DFT results

Task: estimate the DFT (PBEsol) result for a (010)-oriented Mo2W2NbTa surface (Amm2) (9.0 Å thin film).
Answer: work function 4.70 eV